Simulation summary

MACE-MPA-0 (machine-learned potential) predicts that MgAs2 (P2_1/m) has an energy of formation of -0.18 eV per atom.

PET-OMat-S (machine-learned potential) gives WRh3 (Pm-3m) (remark: without LO-TO splitting) a top optical phonon of 211 cm⁻¹.